First-principles data

crystal, space group, case, method, result
GaNi6Si, P4/mmm, "platinum incorporated on the nickel sublattice (Pt(Ni)) (next to 8 Ni and 4 Si), 4.17% Pt-doped", DFT (PBEsol), net spin magnetisation per cell 2.703 Bohr magnetons; largest atomic spin magnetic moment 0.129 Bohr magnetons
MgGeBr6, R3, "sheet, 1 layer", r2SCAN meta-GGA, theoretical bandgap energy 1.87 eV